F on O's site in amorphous In-Ga-Zn oxide (In:Ga:Zn = 1:2:1), at an O site originally bonded to Ga at 1.86 Å, In at 2.06 Å, In at 2.16 Å, Fermi level at the conduction band minimum, against ½F2 and ½O2 / HSE06 (relaxed in HSE06) (remark: a learned potential made the glass; not checked against measurements; one site in one model; may include the glass's own relaxation) / formation energy (charge +1): -0.48 eV
melt-quenched amorphous InGaZnO4 (quench rate 3 K/ps), O atom (neighbours Ga at 1.88 Å (which has 4 O), Ga at 1.89 Å (3 O), Ga at 1.92 Å (4 O); 3.01 Å from the defect) at an O vacancy (charge 0; the missing O was bonded to 1 In and 2 Ga; nearest metals Ga at 1.7 Å, In at 1.9 Å, Ga at 2.4 Å, In at 3.3 Å and Ga at 3.4 Å), 1 eV broadening, energy scale calibrated to ZnO's measured peak / r2SCAN with half a core hole (remark: such values missed their lab check; a learned potential made the glass) / onset of the O K-edge absorption (where the cross-section reaches 0.25 Mb): 532.91 eV / centroid of the O K-edge absorption (over 528 to 548 eV): 539.28 eV / peak energy of the O K-edge absorption (1st of 2 peaks): 535.6 eV / peak energy of the O K-edge absorption (2nd of 2 peaks): 539.0 eV
the gas-phase protolysis RhCl(CO)2 + CH3CH(CH3)OH → Rh(CH3CH(CH3)O)(CO)2 + HCl / ωB97M-V//ωB97X-D3(BJ) / Eckart tunneling factor at the highest transition state (100 °C): 1 / Eckart tunneling factor at the highest transition state (200 °C): 1 / Eckart tunneling factor at the highest transition state (300 °C): 1 / Eckart tunneling factor at the highest transition state (400 °C): 1
clean Si(111)-2×2 with adatoms, band of the symmetric Si-H stretch of SiH2 bonded to C and Si (one mode per cell) at the reacting site after the step SiH3CH3(g) → SiH2CH3* + H* (at an adatom and the nearest rest atom (bare Si and bare Si)), 1.5 nm² cell / GGA-PBEsol (remark: the product may have lower forms) / harmonic wavenumber: 2109 cm-1
surface reaction CH2OH_ads → CHOH_ads + H_ads on single-crystal Mo(111) / r2SCAN+rVV10//rev-vdW-DF2 (remark: the same calculation in rev-vdW-DF2 missed its lab check) / activation barrier from the adsorbed reactant: 0.71 eV
amorphous In-Ga-Zn oxide (In:Ga:Zn = 1:3:6), Zn atom (bonded to 4 O; 3.96 Å from the defect) at an O vacancy (charge 0; the missing O was bonded to 1 Ga and 2 Zn; nearest metals Ga at 1.5 Å, Zn at 1.6 Å, Zn at 2.6 Å, Ga at 2.9 Å and Zn at 3.7 Å) / r²SCAN (remark: not checked against measurements; a learned potential made the glass; includes a lasting rearrangement of the glass; with the core hole its sign may differ) / initial-state Zn 1s binding-energy shift (relative to its element's mean in the defect-free film): -0.07 eV / initial-state Zn 1s binding-energy shift (relative to the same atom without the defect): -0.04 eV
gas-phase reaction Ta(OMe)5 + NH3 → Ta(NH2)(OMe)4 + MeOH / PBE0-D3(BJ) / magnitude of the transition state's imaginary frequency: 850 cm-1 / N-H distance in the transition state (breaking bond): 1.354 Å / Ta-O distance in the transition state (breaking bond): 2.256 Å / O-H distance in the transition state (forming bond): 1.151 Å / Ta-N distance in the transition state (forming bond): 2.179 Å
the reaction SiBr2I* → SiBr2* + I* on Si-terminated hexagonal MoSi2(10-11) / optB88-vdW//rev-vdW-DF2 (remark: the same calculation in rev-vdW-DF2 missed its lab check; the surface itself rearranges) / activation barrier from the adsorbed reactant: 0.10 eV